Simulation summary

Task: estimate the PBE+rVV10L result for zinc-blende GeSi ((110)-plane biaxial strain: -1.2%).
Answer: frequency of the lowest Γ-point optical mode (negative values denote imaginary frequencies) 406.2 cm^-1

Q: What does LDA give for Al2As3Ga in #156 (same cell size and shape as GaAl2P3)?
A: The calculated electronic band gap is 1.04 eV.

Task: estimate the r²SCAN result for an isolated sheet of AsSe4Ta (remark: doubtful).
Answer: electron affinity χ 5.27 eV

Q: What does GGA-PBEsol give for FeTe2Zn in #115?
A: The volume is 26.6 Å³/atom.

Task: estimate the GGA-PBEsol result for MgO4Sr3 in #123 (same cell size and shape as Ca3MgO4).
Answer: average distance from each atom to its closest neighbor 2.192 Å and average of the 6 shortest interatomic distances from the Sr site 2.361 Å

Task: estimate the WC result for CuIn2 in #164.
Answer: D(E) averaged from about 0.2 eV below to about 0.2 eV above E_F 0.330 states/eV per atom and Fermi-surface average of v_F 11.13 10⁵ m/s

Measurements on KPb2Cl5 (monoclinic, P21/c) at ambient pressure find a band gap of 4.79 eV.
Q: What does GGA-PBE give for KPb2Cl5 in I4/mcm (at 3 GPa)?
A: The calculated direct band gap is 3.610 eV.

Task: estimate the GGA-PBE result for C4Nb3Ta3 in #156.
Answer: volume 12.9 Å³/atom

Q: What does GGA-PBE give for CuPt-ordered As2GaIn in #160 ((0001)-plane biaxial strain: +1.2%) (remark: without LO-TO splitting)?
A: The highest optical phonon frequency at Γ is 238 cm^-1.

Task: estimate the optB88-vdW result for bcc tantalum metal.
Answer: D(E) averaged from about 0.2 eV below to about 0.2 eV above E_F 1.365 states/eV per atom and Fermi-surface average of v_F 5.899 10⁵ m/s

Task: estimate the PET-OMAD-S (machine-learned potential) result for HfSi4Zr in #51 ((010)-plane biaxial strain: +1%).
Answer: volume 16.3 Å³/atom

Q: What does GGA-PBE give for TiSiO4 (titanium orthosilicate) in #31?
A: The hole effective mass (harmonic mean over directions) is 1.752 m_e.

Task: estimate the MACE-MPA-0 (machine-learned potential) result for LaMnPS in #129 (remark: doubtful: it relaxed to a cell whose proportions differ from the given one's by over 8%).
Answer: frequency of the lowest Γ-point optical mode (negative values denote imaginary frequencies) 79.29 cm^-1

Q: What does Stillinger-Weber (force field) give for Hg6S2SeTe3 in #8?
A: The volume is 29.6 Å³/atom.

Task: estimate the PBE+D3 result for In3Al3N4As2 in P3m1.
Answer: D(E) averaged from about 0.4 eV below to about 0.4 eV above E_F 0.247 states/eV per atom

Task: estimate the MACE-MPA-0 (machine-learned potential) result for BaO2SnTe in #123.
Answer: shear modulus (VRH average) 22.81 GPa, Young's modulus (Voigt–Reuss–Hill average) 60.77 GPa, C11 123.7 GPa, C12 82.16 GPa, C13 24.46 GPa and C33 76.07 GPa